compound  symmetry  system  theory  remark  total magnetic moment per atom [μB/atom]  experiment
gadolinium niobate (GdNbO4)  I41/a, no. 88  (001) face, 8.3 Å thick  HSEsol  -  1.17  -
CsCrTe2  C2/m, no. 12  -  vdW-DF-cx  -  0.75  -
Mn3Ge  R-3m, no. 166  -  SOGGA11  -  1.31  Mn3Ge (D0_22, I4/mmm): saturation moment per atom 0.23 μB (298 K, composition Mn3.4Ge)
Rb2ReCl6  Fm-3m, no. 225  (111) face, 17.2 Å thick  r2SCAN+D3(BJ)  not the ground state  0.33  -
vanadium diselenide (VSe2)  P-6m2, no. 187  ultrathin sheet, 2-layer  rVV10  -  0.32  -
CeCuAl  P-62m  -  rev-vdW-DF2  -  0.18  -
Mn2ZnC  R3m  -  DFT-HSE06  -  1.30  -
cobalt dicyanamide (CoC4N6)  P42/mnm, no. 136  -  DFT-HSE06  -  0.27  -